{"formula": "amorphous InGaZnO₄", "case": "O atom (bonded to 1 In, 2 Ga and 1 Zn; to 3 In and 1 Ga without the defect; 1.86 Å from the defect) at an O vacancy with one H 3.4 Å away (charge -1; as H on metal; the missing O was bonded to 3 In and 1 Ga; the metals nearest to the vacant site are Ga at 1.5 Å, Zn at 1.9 Å, Ga at 2.2 Å, Zn at 3.2 Å and Ga at 3.3 Å)", "xc": "LAK on r²SCAN geometries", "remark": "such values missed their lab check; a learned potential made the glass; metals trap two of the electrons, and in HSE06 such forms are almost never as stable as charge +1", "¹⁷O C_Q [MHz]": 4.02}